Calculated properties

ZnKB3O6 (space group P-1), substitutional Bi on the Zn site, 1 out of 4; GGA-PBEsol (remark: doubtful: two programs disagree under PBEsol); largest local magnetic moment (spin contribution) 0.179 Bohr magnetons
Cu2Ag5 (space group C2/m), (100) slab, 9.5-Å-thick slab; HSE06; theoretical bandgap energy 0.0 eV
SnZn4Au3Ba2 (space group C222), substitutional Cu on the Zn site (site 2 of 3), 1 out of 12; HSE06; ΔE_sub 0.5 eV
Al2NiCo3Ir2 (space group Pmmm); SOGGA; density of states within about 0.4 eV of the Fermi energy 1.146 states/eV per atom; spin polarisation in the vicinity of the Fermi level -36.83 %; largest local magnetic moment (spin contribution) 1.452 Bohr magnetons